{"compound": "m-HfO₂", "system": "W-vacancy pair (W_Hf–Vac_O), 3-coordinate O site, mean O–Hf bond length 2.08 Å, spin-only moments 2 μB (charge 0) and 3 μB (charge -1), charge 0 in a higher-lying local minimum", "method": "DD-r2SCAN", "remark": "such barriers missed their lab check, and real ones can be far lower", "classical capture barrier from the configuration-coordinate curves (electron capture at charge 0) [eV]": 0.16, "Marcus capture barrier (electron capture at charge 0) [eV]": 0.14}
{"compound": "(10-10)-oriented β-Si₃N₄ covered by NH₂ and NH species at respective areal densities of 4.5 and 4.5 per nm²", "system": "etch step (*N)SiF3 + H2O(g) → *NH + SiF3(OH)(g) (H2O breaking the last Si-N back bond; once the site has reacted with 2 HF; the site also has a dative bond to *NH2), A_cell = 1.32 nm²", "method": "r2SCAN+rVV10", "remark": "this method missed its lab check on barriers; a higher saddle may lie on the way; the by-product is still bonded", "reverse barrier (from the adsorbed products) [eV]": 1.27, "overall barrier (largest rise from any state to a later one, desorption included) [eV]": 1.09}
{"compound": "α-cristobalite SiO2(101) with 4.9 single silanols per nm²", "system": "band of the Si-O stretch of OH bonded to Si (2 modes per cell) at the reacting site after the step Hf-O-H* + SiH(NMe2)3 → Hf-O-SiH(NMe2)2* + HNMe2 (earlier: HfCl4 binds at O-H and loses Cl as HCl, then H2O replaces the grafted group's Cl with OH, releasing HCl (three times)), 1.6 nm² cell", "method": "rev-vdW-DF2", "remark": "the product may have lower forms", "mean length of the stretching bonds [Å]": 1.627}
{"compound": "N at the Σ5 (210)[001] symmetric tilt grain boundary in fcc Ag", "system": "one solute atom per 0.75 nm²", "method": "DFT (r2SCAN)", "remark": "this method missed its lab check", "segregation energy from an interstitial site in bulk Ag (negative if bound) (most stable site) [eV]": -0.42}
{"compound": "acid dissociation [Fe(C₆H₅O₂)(H₂O)₄]⁺ ⇌ [Fe(C₆H₄O₂)(H₂O)₄] + H⁺ in water", "system": "ligand, in any protonation state: catecholate", "method": "r2SCAN-D4/SMD//B3LYP-D4 with no outer waters and a literature proton hydration energy", "remark": "the same calculation in ωB97M-V/SMD missed its lab check; the method's mean absolute error on like measurements is 4.0 log units", "pKa at 25 °C": 6.9}
{"compound": "interstitial H in amorphous In2O3 (in cells of 150 atoms)", "system": "150-atom sample no. 4, Fermi level at the conduction band minimum, against ½H2", "method": "DD-PBE0", "remark": "a learned potential made the glass; the activation energy is too high, to judge by measurements on In-Ga-Zn oxides", "lowest formation energy plus long-range migration barrier (charge +1) [eV]": -0.14}
{"compound": "EtOH adsorbed on hydroxylated monoclinic ZrO2(001), with 7.5 bridging OH per nm²", "system": "non-dissociative adsorption, θ = 0.93 nm⁻²", "method": "r2SCAN+rVV10", "remark": "not checked against measurements", "adsorption energy (negative if bound) [eV]": -1.15}
{"compound": "Ru(0001) with no preadsorbed species", "system": "band of the torsion of CH3 bonded to three Ru (mixed with the rock of CH3 bonded to three Ru; one mode per cell) at the reacting site after the step SiMe3* → SiMe2* + Me* (earlier: SiMe3(NMe2) dissociates at its bond to NMe2), 1.0 nm² per periodic cell", "method": "r2SCAN+rVV10", "remark": "not checked against measurements; the product may have lower forms", "infrared intensity (per cell, field normal to the surface) [km/mol]": 0.0}
{"compound": "amorphous oxide of In and Ga in the atomic ratio 3:1", "system": "O atom (bonded to 4 In at 2.10 to 2.36 Å), sample 7, generated by quenching, no defect introduced", "method": "HSE06 on r2SCAN geometries", "remark": "such values missed their lab check; a learned potential made the glass", "quadrupole coupling C_Q of ¹⁷O [MHz]": -2.91}
{"compound": "AlN(0001):H", "system": "reaction H2O(g) + H* → OH* + H2(g) (exchange with a surface group; the molecule's H atom bonds to the surface group's H atom, and the rest of the molecule stays on the surface) at a surface Al atom, 0.75 ML H coverage, 1.00 nm² surface cell", "method": "r2SCAN+rVV10", "remark": "not checked against measurements; a higher saddle may lie on the way; the saddle covers only a later part of the step; the saddle covers only part of the step; the saddle may be that of another motion", "reverse barrier (from the adsorbed products) [eV]": 0.10}
{"compound": "gaseous B(NHMe)3", "system": "name: tris(methylamino)borane", "method": "G0W0@ωB97X-D3(BJ)//ωB97X-D3(BJ)", "binding energy of occupied level 1 (counted from the highest, with levels of like energy grouped) [eV]": 8.5, "binding energy of occupied level 2 (counted from the highest, with levels of like energy grouped) [eV]": 10.7, "binding energy of occupied level 3 (counted from the highest, with levels of like energy grouped) [eV]": 12.7, "binding energy of occupied level 4 (counted from the highest, with levels of like energy grouped) [eV]": 13.8, "binding energy of occupied level 5 (counted from the highest, with levels of like energy grouped) [eV]": 14.2, "binding energy of occupied level 6 (counted from the highest, with levels of like energy grouped) [eV]": 14.7}
{"compound": "clean Cu₂O(111) slab", "system": "intact adsorbed iPrOH, θ = 0.81 nm⁻²", "method": "r2SCAN on r2SCAN+rVV10 geometries", "remark": "another termination may be more stable; the surface is metastable, as it has a lower form; includes a rearrangement of the slab", "shift of the vacuum level by the adsorbate (relative to the adsorbate-free surface) [eV]": -0.95}